According to PET-MAD-S 1.6 (machine-learned potential), W2Pt2AgAu (Imma) has a highest zone-centre vibration of the computed cell of 194.6 cm⁻¹ and an energy of mixing from WPtAg and WPtAu in the P4/nmm structure of -5.959 meV/atom. At the HISS level, WHg2TlF6 (Immm) shows a density of states within about 0.2 eV of the Fermi level of 0.557 states/eV per atom. According to r2SCAN+rVV10+SOC, Si substituting for In (site 2 of 4) in In4GaAlSb6 (C2) (1 in 12) (remark: doubtful: it includes the strain energy of another functional's geometry) has a substitution energy of 1.1 eV. According to r2SCAN meta-GGA, a tantalum-on-silver substitution (Ta_Ag) in silver aluminium sulfide (AgAlS2) (P3m1) (1 in 9) has a lattice constant a of 3.514 Å, a lattice constant c of 6.917 Å, a mean distance from the doped site to its 4 nearest neighbours of 2.561 Å and a change in volume per atom of 0.802 %. According to rVV10, Nb2RhS6 (C2/m) has a volume of 20 Å³ per atom. At the optB88-vdW level, a lead-on-strontium substitution (Pb_Sr) in BaSrAg2Te2F2 (P4mm) (1 in 4) shows a substitution energy of 3.8 eV. According to GGA-PBEsol, Na2PdSe2 (Cmc21) has a theoretical smallest direct gap of 1.145 eV. At the r2SCAN meta-GGA level, a lead-on-indium substitution (Pb_In) (site 1 of 2) in Mg12AuIn3 (P4/mmm) (1 in 6) shows a density of states within about 0.4 eV of the Fermi level of 0.392 states/eV per atom. At the GGA-PBEsol level, a palladium-on-copper substitution (Pd_Cu) in Co2AgCu (I4/mmm) (1 in 9) shows a lattice constant a of 3.574 Å, a lattice constant c of 7.771 Å, a mean distance from the doped site to its 12 nearest neighbours of 2.635 Å and a change in volume per atom of 0.882 %. At the HSE06 hybrid DFT level, Sc6Hf3TiN8 (Cm) shows a volume of 13 Å³ per atom. According to MGGAC, a neutral Ti-on-In antisite in TiFe4In (F-43m) (24-atom cell) (remark: doubtful) has a density of states within about 0.4 eV of the Fermi level of 0.663 states/eV per atom, a spin polarisation near the Fermi level of -30.68 %, a net spin moment of the cell of 31.26 μB and a largest spin moment on one atom of 2.580 μB. At the HSE06 hybrid DFT level, Cd12Hg4PS15 (Imm2) (remark: doubtful) shows a largest spin moment on one atom of 0.379 μB.